Calculated properties

[r2SCAN meta-GGA] Hf₄CS (#62), (100) facet: work function φ = 4.90 eV
[r2SCAN+rVV10] SrCaPdO₃ (#44), (110) facet: work function φ = 3.90 eV
[DFT (PBE)] LuGe (Cmcm), (111) surface: work function φ = 3.93 eV
[DFT (PBE)] KZrRh5As2 (P4/mmm), (001) surface: work function φ = 1.63 eV
[r2SCAN+rVV10] ThRhGe₃ (#107), (100) facet: work function φ = 4.08 eV
[DFT (PBE)] Zr₂Ir (#139), (105) facet: work function φ = 3.74 eV
[r2SCAN+rVV10] LaMgNi₄ (#216), (100) facet: work function φ = 3.85 eV
[r2SCAN+rVV10] Ba₂InN (#63), (001) facet: work function φ = 2.42 eV
[r2SCAN meta-GGA] Zr₃W₂Ga₃B (#193), (101̄0) facet: work function φ = 5.05 eV
[DFT (PBE)] LaRu₃B₂ (#191), (101̄0) facet: work function φ = 2.64 eV
[r2SCAN meta-GGA] BaPdZn (#129), (001) facet: work function φ = 2.09 eV
[r2SCAN meta-GGA] TiBe (Pm-3m), (111) surface: work function φ = 3.93 eV